| formula | symmetry | functional | result |
|---|---|---|---|
| Mg5Au3 | I4/mcm | DFT (r2SCAN) | average QTAIM charge of Mg 1.55 e; average QTAIM charge of Au -2.58 e |
| cubic RbEu3F10 | Fm-3m, No. 225 | DFT (r2SCAN) | average QTAIM charge of Rb 0.92 e; average QTAIM charge of Eu 2.33 e; average QTAIM charge of F -0.79 e |
| Cs3Tl3PbCl8 | R-3m | r²SCAN+rVV10 | average QTAIM charge of Cs 0.86 e; average QTAIM charge of Tl 0.74 e; average QTAIM charge of Pb 1.31 e; average QTAIM charge of Cl -0.76 e |
| orthorhombic ScMo | Imma, No. 74 | DFT (r2SCAN) | average QTAIM charge of Sc 1.34 e; average QTAIM charge of Mo -1.34 e |
| trigonal Rb3KCu2F9 | P-3m1, No. 164 | DFT (r2SCAN) | average QTAIM charge of Rb 0.91 e; average QTAIM charge of K 0.88 e; average QTAIM charge of Cu 1.58 e; average QTAIM charge of F -0.75 e |
| tetragonal CePd2P2 | I4/mmm, No. 139 | DFT (r2SCAN) | average QTAIM charge of Ce 1.60 e; average QTAIM charge of Pd -0.24 e; average QTAIM charge of P -0.56 e |
| monoclinic Y2Mo2Ge2C | C2/m, No. 12 | DFT (r2SCAN) | average QTAIM charge of Y 1.72 e; average QTAIM charge of Mo 0.31 e; average QTAIM charge of Ge -1.15 e; average QTAIM charge of C -1.76 e |
| tetragonal KPtSn3 | I4mm, No. 107 | DFT (r2SCAN) | average QTAIM charge of K 0.76 e; average QTAIM charge of Pt -1.22 e; average QTAIM charge of Sn 0.15 e |
| rhombohedral Tl8SI3Cl3 | R-3m, No. 166 | r²SCAN+rVV10 | average QTAIM charge of Tl 0.62 e; average QTAIM charge of S -1.02 e; average QTAIM charge of I -0.59 e; average QTAIM charge of Cl -0.73 e |
| tetragonal CrAl4 | I4/m, No. 87 | DFT (r2SCAN) | average QTAIM charge of Cr -0.27 e; average QTAIM charge of Al 0.07 e |
| cubic BaSrMgNbO6 | F-43m, No. 216 | DFT (r2SCAN) | average QTAIM charge of Ba 1.58 e; average QTAIM charge of Sr 1.65 e; average QTAIM charge of Mg 1.76 e; average QTAIM charge of Nb 2.84 e; average QTAIM charge of O -1.30 e |
| tetragonal YMg3Ag4 | P4/mmm, No. 123 | DFT (r2SCAN) | average QTAIM charge of Y 1.65 e; average QTAIM charge of Mg 1.52 e; average QTAIM charge of Ag -1.55 e |
| monoclinic Ba2MgGa2P4 | C2/m, No. 12 | DFT (r2SCAN) | average QTAIM charge of Ba 1.35 e; average QTAIM charge of Mg 1.65 e; average QTAIM charge of Ga 0.81 e; average QTAIM charge of P -1.49 e |
| orthorhombic BaY4S6 | Cmcm, No. 63 | DFT (r2SCAN) | average QTAIM charge of Ba 1.48 e; average QTAIM charge of Y 1.88 e; average QTAIM charge of S -1.50 e |
| C18H20Au2N8 | P-1 | r²SCAN+rVV10 | average QTAIM charge of Au 0.30 e; average QTAIM charge of C 0.41 e; average QTAIM charge of N -1.37 e; average QTAIM charge of H 0.15 e |
| Ni6GaGe | P4/mmm | DFT (r2SCAN) | average QTAIM charge of Ni -0.11 e; average QTAIM charge of Ga 0.46 e; average QTAIM charge of Ge 0.22 e |
| tetragonal SrRhZnSn2 | P4/nmm, No. 129 | DFT (r2SCAN) | average QTAIM charge of Sr 1.41 e; average QTAIM charge of Rh -1.11 e; average QTAIM charge of Zn -0.09 e; average QTAIM charge of Sn -0.11 e |
| tetragonal ScNiIr2B | P4/mmm, No. 123 | DFT (r2SCAN) | average QTAIM charge of Sc 1.71 e; average QTAIM charge of Ni 0.01 e; average QTAIM charge of Ir -0.83 e; average QTAIM charge of B -0.07 e |
| cubic Cs2CaHgCl6 | Fm-3m, No. 225 | r²SCAN+rVV10 | average QTAIM charge of Cs 0.88 e; average QTAIM charge of Ca 1.58 e; average QTAIM charge of Hg 1.00 e; average QTAIM charge of Cl -0.72 e |
| monoclinic Ba2Cu3VS6 | C2/c, No. 15 | DFT (r2SCAN) | average QTAIM charge of Ba 1.55 e; average QTAIM charge of Cu 0.47 e; average QTAIM charge of V 1.51 e; average QTAIM charge of S -1.00 e |
| orthorhombic Y3GaSe6 | Cmc21, No. 36 | r²SCAN+rVV10 | average QTAIM charge of Y 1.97 e; average QTAIM charge of Ga 1.08 e; average QTAIM charge of Se -1.17 e |
| monoclinic Ba5SrGa4 | C2/m, No. 12 | DFT (r2SCAN) | average QTAIM charge of Ba 0.80 e; average QTAIM charge of Sr 1.25 e; average QTAIM charge of Ga -1.25 e |
| tetragonal MgAu2F12 | P-4m2, No. 115 | r²SCAN+rVV10 | average QTAIM charge of Mg 1.83 e; average QTAIM charge of Au 2.17 e; average QTAIM charge of F -0.51 e |
| tetragonal CaCoRhGe2 | I-4m2, No. 119 | DFT (r2SCAN) | average QTAIM charge of Ca 1.41 e; average QTAIM charge of Co -0.12 e; average QTAIM charge of Rh -0.75 e; average QTAIM charge of Ge -0.27 e |